First-principles data

Within RPBE on r²SCAN+rVV10 geometries, a shorted thin-film capacitor of wurtzite-structured Al0.67Sc0.33N(0001) with Si-terminated NiSi2(111) as top and bottom electrodes (8 cation planes thick, ordered alloy with zigzag chains of the rarer cation, fluorite-type NiSi2 strained to fit the film, abrupt single-domain model) (remark: not checked against measurements) is found to have an out-of-plane E-field in the film (negative if depolarizing) of 0.6 MV/cm.
Within ωB97M-V/SMD//B3LYP-D4, the first transition state in the aqueous cleavage of the Ge-Si bond of Ge(OH)3-SiH3 (a cluster model of SiGe) by HF (3 further explicit waters, etchant at 1 mol/L, associative path; at this point: Ge-F forms and 2 H transfers) is found to have a Ge–Si(leaving group) Wiberg bond index of 0.91, a charge of the central Ge in Knizia's intrinsic atomic orbital scheme of 1.32 e, an IAO partial charge of the leaving silicon atom of 0.44 e and a Wiberg bond index (WBI) for the incipient Ge–F bond of 0.14.
the gas-phase ion-pair formation e⁻ + MgCpH → MgCp⁺ + H⁻ + e⁻ was studied in B2GP-PLYP-D3(BJ)//ωB97X-D3(BJ) (remark: not checked against measurements), where its 0 K thermochemical limit for the reaction equals 9.00 eV.
the first transition state in the aqueous cleavage of the Si-O bond of SiF2-O in the ring SiF2O(SiH2O)4 (a cluster model of SiO2) by water (helped by H3PO4) (3 further explicit waters, etchant at 1 mol/L, associative path; at this point: Si-O forms and H transfer) was studied in ωB97M-V/SMD//B3LYP-D4, where its Si–O(leaving group) Wiberg bond index equals 0.68, its charge of the central Si in Knizia's intrinsic atomic orbital scheme equals 1.97 e, its IAO partial charge of the leaving oxygen atom equals -1.02 e and its Wiberg bond index (WBI) for the incipient Si–O bond equals 0.42.
Within DFT (PBEsol), Sc-doped monoclinic Hf0.5Zr0.5O2 (P21/c) with 6.25% of cation sites doped, charge-compensating O vacancies on 1.56% of O sites and uncompensated O vacancies on a further 1.56% (stress-free, Hf15Zr15Sc2O62 SQS supercell, one configuration) (remark: not checked against measurements) is found to have a mean static relative permittivity at constant strain of 19.3, a mean electronic dielectric constant of 5.29, a lowest principal static κ at fixed strain of 16.2, an intermediate principal low-frequency dielectric constant at constant strain, ionic plus electronic of 20.0 and a highest principal static relative permittivity at constant strain of 21.6.
An O vacancy (charge +2; 4.6 Å into the amorphous SiO2 from the interface; nearest its centre are Si at 2.3 Å, O at 2.4 Å and O at 2.5 Å) in a stack of layer of (100)-oriented o-Hf0.5Zr0.5O2 with an amorphous SiO2 underlayer was studied in PBEsol on HSE06 geometries (remark: atoms' shifts narrowly missed their lab check; one small model of the interface; the alloy is an ordered stand-in; atoms move off their sites), where its defect-induced initial-state O 1s binding-energy shift for one atom 3.7 Å from the defect center (higher-valued of 2 site types at that distance) equals 0.27 eV, its initial-state O 1s core-level shift (CLS) in binding energy due to the defect for a single atom at 3.9 Å from its centre (lower in value of 2 inequivalent sites there) equals 0.38 eV, its defect-induced initial-state O 1s binding-energy shift for one atom 3.9 Å from the defect center (higher-valued of 2 site types at that distance) equals 0.55 eV, its initial-state Si 2p binding energy shift due to the defect, for a single atom 3.9 Å from the defect centre equals 0.59 eV and its initial-state Si 2p binding energy shift due to the defect, for a single atom 4.0 Å from the defect centre equals 0.22 eV.
Within HSE06 ΔSCF on r²SCAN+rVV10 geometries, an F atom (bonded to 3 Hf of the surface) of reacted WF6 (split into F5W (on Hf and O) and F (on Hf)) on clean monoclinic HfO2(-111) slab (adsorbed at a surface density of 0.76 × 10¹⁴ per cm²) (remark: not checked against measurements; other products may be lower) is found to have a ΔBE(F 1s) vs. F bonded to W in WF6(g) of -2.92 eV.
Within r2SCAN meta-GGA, an ordered alloy with In substituting for 1 of 8 Al atoms in AlN in P63mc (wurtzite, charge-neutral Al7InN8 supercell, space group P3m1, uniaxial tension along [0001], other stress components relaxed) is found to have a transverse strain perpendicular to the loading direction and to [2-1-10] at 1% tensile strain of -0.2 %, a transverse strain perpendicular to the loading direction and to [2-1-10] at 2.5% tensile strain of -0.5 %, a transverse strain perpendicular to the loading direction and to [2-1-10] at 5% tensile strain of -0.9 %, a transverse strain perpendicular to the loading direction and to [2-1-10] at 7.5% tensile strain of -1.2 %, a transverse strain perpendicular to the loading direction and to [2-1-10] at 10% tensile strain of -1.3 % and a transverse strain perpendicular to the loading direction and to [2-1-10] at 12.5% tensile strain of -1.5 %.